Simulation summary

tetragonal BaHgMg (No. 129) by r²SCAN -> formation energy -0.41 eV per atom